gas-phase dissociative ionization e⁻ + BaMe2 → BaMe⁺ + CH3 + 2 e⁻
functional: ωB97M-V//ωB97X-D3(BJ)
remark: not checked against measurements
thermochemical threshold Eth(0 K): 6.69 eV

gas-phase ion-pair formation e⁻ + Sn(NEtMe)4 → Sn(NEtMe)3⁻ + NEtMe⁺ (rearranged) + e⁻
functional: r²SCAN-D4//ωB97X-D3(BJ)
remark: not checked against measurements
thermochemical threshold Eth(0 K): 5.17 eV

gas-phase dissociative electron attachment e⁻ + AlCl2(NEt2) → AlCl(NEt2) + Cl⁻
functional: PBE0-D3(BJ)//ωB97X-D3(BJ)
remark: not checked against measurements
thermochemical threshold Eth(0 K): 1.44 eV

the gas-phase dissociative ionization e⁻ + GeF(dmamp) → Ge(dmamp) + F⁺ + 2 e⁻, dmamp: 1-dimethylamino-2-methyl-2-propoxo
functional: PBE0-D3(BJ)//ωB97X-D3(BJ)
remark: not checked against measurements
thermochemical threshold Eth(0 K): 22.97 eV